Computed values

Task: estimate the HSE06+D3(BJ) result for a sheet of W2S3Te [C2/m, #12] (1L) (remark: doubtful).
Answer: hole mass (harmonic mean over directions) 0.436 m_e